Simulation summary

Zn3Ag2Cu2 (space group C2/m, no. 12) / r²SCAN / minimum Cu–Cu interatomic distance: 2.53 Å / minimum Zn–Zn interatomic distance: 2.53 Å / first-neighbor distance r(Cu–Zn): 2.61 Å / first-neighbor distance r(Cu–Ag): 2.68 Å
PbAlBrCl4 (space group C2/m) / r2SCAN+rVV10 / calculated SOC-corrected minimum direct gap: 3.59 eV
W3La4N10 (space group I4/mmm, no. 139) / r²SCAN / average QTAIM charge of La: 1.97 e / average QTAIM charge of W: 2.64 e / average QTAIM charge of N: -1.58 e
Co2Li6O7 (space group P-1, no. 2) / r2SCAN+U / mean atomic spin moment of cobalt including its induced spin density: 1 μB
ScBa8 (space group I4/mmm, no. 139) / r²SCAN / magnetic moment per atom: 0.00 μ_B/atom
U2CeCs2Se6 (space group C2/m, no. 12) / r2SCAN+rVV10 / 5p-projected electron count per Cs site in the occupied bands: 6.0 / centroid of the occupied Cs 5p PDOS (E_VBM = 0): -9.48 eV / 5d-projected electron count per Ce site in the occupied bands: 1.7 / 4f-projected electron count per Ce site in the occupied bands: 1.2 / centroid of the occupied Ce 4f PDOS (E_VBM = 0): -0.34 eV / 6d-projected electron count per U site in the occupied bands: 2.1
Sc3Zr4Al (space group Immm) / r²SCAN / absorptive part of the interband relative permittivity at 0.5 eV: 62 / absorptive part of the interband relative permittivity at 0.75 eV: 44 / absorptive part of the interband relative permittivity at 1 eV: 30 / absorptive part of the interband relative permittivity at 1.25 eV: 27 / absorptive part of the interband relative permittivity at 1.5 eV: 25 / absorptive part of the interband relative permittivity at 2 eV: 24
TaFr2SCl5 (space group I4mm, no. 107) / r2SCAN+rVV10 / calculated minimum direct energy gap: 2.70 eV / calculated Eg (with SOC): 2.54 eV / calculated SOC-corrected minimum direct gap: 2.64 eV
YSc2Se4 (space group Cmcm) / r²SCAN / first-neighbor distance r(Sc–Se): 2.67 Å / first-neighbor distance r(Y–Se): 2.85 Å
LaAuAl2 (space group Cmcm) / r²SCAN / bulk modulus: 89 GPa
Y3HfNi8 (space group R3m) / r²SCAN / formation energy per atom: -0.36 eV/atom
ordered Hf0.5Zr0.5Al (space group P4/mmm, no. 123) / r²SCAN / Hf 5d contribution to N(EF) in states per eV per Hf atom: 0.93 / Zr 4d contribution to N(EF) in states per eV per Zr atom: 1.02 / Al 3p contribution to N(EF) in states per eV per Al atom: 0.25